{"compound": "Ba2IrO3 (010) surface", "space_group": "Immm", "system": "8.0 Å film", "method": "HSE06 hybrid DFT", "density of states within about 0.2 eV of the Fermi level [states/eV per atom]": 0.358}
{"compound": "SnSi5", "space_group": "Cmc21", "method": "rev-vdW-DF2", "density of states within about 0.4 eV of the Fermi level [states/eV per atom]": 0.073}
{"compound": "Ge4Ir2Ni (110) surface", "space_group": "C2/m", "system": "10.1 Å film", "method": "HISS", "work function [eV]": 4.8}
{"compound": "NbO8TiW2", "space_group": "Cmm2", "method": "r2SCAN meta-GGA", "density of states within about 0.4 eV of the Fermi level [states/eV per atom]": 0.315}
{"compound": "PdTi4Zn", "space_group": "P4/mmm", "method": "PET-OMat-S (machine-learned potential)", "volume [Å³ per atom]": 16}
{"compound": "HgSTe3Zn3", "space_group": "P3m1", "system": "V_Zn× defect (next to 4 Te), 32-atom cell, from the pure elements", "method": "HSE06 hybrid DFT", "remark": "doubtful: it includes the strain energy of another functional's geometry", "formation energy [eV]": 2.5}
{"compound": "TiNiCuAl", "space_group": "Imm2", "method": "HSE06 hybrid DFT", "calculated band gap [eV]": 0.0}
{"compound": "InNi6Sb", "space_group": "P-6m2", "system": "V_Ni× defect (site 1 of 2), 24-atom cell, from the pure elements", "method": "DFT-LDA", "remark": "doubtful: it includes the strain energy of another functional's geometry", "formation energy [eV]": 1.0}
{"compound": "AsIrTe", "space_group": "Pmn21", "system": "V_As× defect, 24-atom cell", "method": "optB88-vdW", "remark": "doubtful", "net spin moment of the cell [μB]": 0.000, "largest spin moment on one atom [μB]": 0.000}
{"compound": "La3GaO", "space_group": "P4/mmm", "system": "neutral H interstitial, 25-atom cell, from the pure elements", "method": "DFT-LDA", "remark": "doubtful: it includes the strain energy of another functional's geometry", "formation energy [eV]": -0.7}
{"compound": "MoTa3W4 (110) surface", "space_group": "P4/mmm", "system": "6.8 Å film", "method": "r2SCAN meta-GGA", "remark": "doubtful", "density of states within about 0.2 eV of the Fermi level [states/eV per atom]": 0.871}
{"compound": "GePb3Si4Y6", "space_group": "P1", "method": "PET-OMAD-S (machine-learned potential)", "volume [Å³ per atom]": 23}
{"compound": "HfZr7N8", "space_group": "P-6m2", "system": "C substituting for N (site 2 of 4), 4.17% C", "method": "r2SCAN meta-GGA", "density of states within about 0.4 eV of the Fermi level [states/eV per atom]": 0.256}
{"compound": "SrIr2Si2", "space_group": "I4/mmm", "system": "(100) surface, 8.2 Å film", "method": "BLYP", "remark": "doubtful: it includes the strain energy of another functional's geometry", "surface energy [J/m²]": 1.1}
{"compound": "Cd2S3TeZn2", "space_group": "P3m1", "system": "Bi_Te defect (next to 1 Cd and 3 Zn), 1 in 6", "method": "vdW-DF", "remark": "doubtful: it includes the strain energy of another functional's geometry", "substitution energy [eV]": 1.8}
{"compound": "Al4Mo (101) surface", "space_group": "I4/m", "system": "12.4 Å film", "method": "r2SCAN+SOC", "density of states within about 0.2 eV of the Fermi level [states/eV per atom]": 0.488}